DFT results

compound, space group, case, theory, N↑ − N↓ summed over all Ga atoms [electrons], N↑ − N↓ summed over all In atoms [electrons], N↑ − N↓ summed over all N atoms [electrons], N↑ − N↓ summed over all O atoms [electrons], N↑ − N↓ summed over all Zn atoms [electrons]
GaInO4Zn, P2/m, "complex formed by gallium on the zinc site and a nitrogen-for-oxygen substitution, row-ordered Ga/Zn, q = +1, S = 1/2, O site coordinated by 2 Ga and 2 Zn (mean distance 2.03 Å), approximately Cs symmetry", PBEsol on HSE06 geometries, -0.01, 0.00, 0.73, 0.25, 0.04